First-principles data

We ran r²SCAN on Rb2PdH6 (Fm-3m) (-1.6% uniaxial strain along [110]) and found that its mass density is 3.058 g/cm^3, its mean nearest-neighbor separation is 1.937 Å, its minimum distance from Pd to its nearest neighbors is 1.629 Å, its first-shell Pd bond distance (max.) is 1.629 Å and its mean transverse strain ε_trans is 0.460 %.
We ran BLYP on B₄N₃As (P3m1) ((0001) plane strained biaxially by +2.4%) and found that its mean atomic volume is 8 Å³/atom.
When CsInBr₂ (R3̄m) (+2.25% biaxial strain parallel to (0001), zero out-of-plane strain) is calculated with CHGNet 0.3.0 (machine-learned potential), the total energy per atom referenced to zero strain is 1.935 meV atom⁻¹ and the average in-plane stress (tensile positive) is 0.358 GPa.
We ran r²SCAN on CsYSe2 (P-3m1) and found that its frequency of the lowest Γ-point optical mode (negative values denote imaginary frequencies) is 47.19 1/cm, its average κ_L at 300 K is 2.594 W/mK, its 300 K lattice thermal conductivity (LTC) transverse to the c axis is 3.098 W/mK, its κ_L,c(300 K) is 1.586 W/mK and its isotopically pure lattice thermal conductivity κ_pure at 300 K, averaged over x, y and z is 2.610 W/mK.
We ran SevenNet-0 (machine-learned potential) on CoNiCu (I4mm) and found that its Hill-averaged shear modulus G_H is 55.12 GPa, its modulus of elasticity (Hill average) is 151.5 GPa, its second-order elastic constant C11 is 291.4 GPa, its second-order elastic constant C12 is 154.6 GPa, its second-order elastic constant C13 is 175.4 GPa and its second-order elastic constant C33 is 224.8 GPa.
We ran PBEsol+DMFT on Ti₂NbSb (P4/mmm) and found that its largest screened d-shell local moment in the paramagnetic phase is 0.131 Bohr magnetons, its largest instantaneous d-shell magnetic moment is 1.736 Bohr magnetons and its mass enhancement m*/m is 1.169.
When TiAgF6 (P-1) is calculated with HSE06, the max. atomic spin moment m_s is 0.710 Bohr magnetons.
When LiRuF6 (P312) (+2% biaxial strain in the (11-20) plane) is calculated with HSE06, the computed E_g is 3.6 eV.
When AgNi₂Co₃ (P4/mmm) is calculated with PBEsol, the E_f is 0.2 eV atom⁻¹.
When ScTiMn₄ (F4̄3m) is calculated with mBEEF (remark: doubtful), the net magnetization is 0.6 μ_B/atom.
We ran PBE0 on xenotime-type GdAsO₄ and found that its mean atomic volume is 14 Å³/atom.
We ran PBEsol on Ba2AlTaO6 (Fm-3m) (+0.5% uniaxial strain along [001]) and found that its total energy per atom referenced to zero strain is 0.150 meV atom⁻¹ and its σ (uniaxial, tension positive) is 0.956 GPa.
When Rb2ZrCl2I4 (C2/m) is calculated with PBEsol, the mean atomic volume is 37 Å³/atom.
We ran DSH+SOC on BeCdGe₂As₄ (I4̄) (uniaxial strain ∥ [001]: -2%) and found that its computed minimum direct band gap is 1.134 eV.
We ran rVV10 on Sn₄S₃Se₃Te₂ (P3m1) and found that its computed E_g is 0.0 eV.
We ran DD-r2SCANH on InGaY₂N₄ (R3m) (uniaxial strain ∥ [112̄0]: +3.6%) and found that its computed minimum direct band gap is 1.818 eV.